First-principles data

Formula; Symmetry; Theory; Depth of the other spin channel's band edge below the valence band maximum [eV]; Energy separation between the spin-up and spin-down conduction band minima [eV]
Gd7LuO12; I212121, No. 24; r²SCAN; 0.06; 0.20